Calculated properties

Formula	Symmetry	System	Theory	Remark	Result
TlLiZn3O4	Cm	on the lattice of TlLiCd3O4	r²SCAN	-	average nearest-neighbor distance ⟨dNN⟩ 2.110 angstrom; d_avg (Zn site to first-shell neighbours) 2.147 angstrom
α′-Ag3In	-	shear strain of +5.4% between the [110] and [001] directions	r²SCAN	-	average nearest-neighbor distance ⟨dNN⟩ 2.905 angstrom; d_min(Ag–first shell) 2.905 angstrom; first-shell Ag bond distance (max.) 3.018 angstrom
ZrRh	Pnma	on the lattice of ZrAl	r²SCAN	-	average nearest-neighbor distance ⟨dNN⟩ 2.706 angstrom; average nearest-neighbor distance at the 12-coordinate Rh site 3.038 angstrom
BaMgSe2	Cmcm	fixed BaMgS2 cell	HSE	-	average nearest-neighbor distance ⟨dNN⟩ 2.639 angstrom; average nearest-neighbor distance at the 2-coordinate Se site 2.471 angstrom
Pb2Sn3HgSe6	Cm	fixed Pb2Sn3HgS6 cell	r²SCAN	-	average nearest-neighbor distance ⟨dNN⟩ 2.771 angstrom; average nearest-neighbor distance at the 6-coordinate Se site 2.974 angstrom
SrY2O4	Fd-3m	on the lattice of SrIn2O4	r²SCAN	-	average nearest-neighbor distance ⟨dNN⟩ 2.241 angstrom; average nearest-neighbor distance at the 6-coordinate Y site 2.230 angstrom
Mg3Hf2Zr4In3	P-1	-	r²SCAN	doubtful: the k-mesh, or the interpolation on it, may be too coarse	average nearest-neighbor distance ⟨dNN⟩ 3.098 angstrom; unit-cell edge length a 6.246 angstrom; lattice parameter b 6.266 angstrom
K2MnI5Br	I4mm	on the lattice of Rb2MnI5Br	r²SCAN	-	average nearest-neighbor distance ⟨dNN⟩ 2.941 angstrom; average nearest-neighbor distance at the 12-coordinate K site 3.966 angstrom